| Crystal | Symmetry | System | Functional | Remark | (−/+) thermodynamic transition level above the valence band edge [eV] | (−/+) thermodynamic transition level below the conduction band edge [eV] |
|---|---|---|---|---|---|---|
| ZrO2 | P42/nmc | F on O's site | DD-RSH-CAM | further charges may be stable | 6.20 | 0.45 |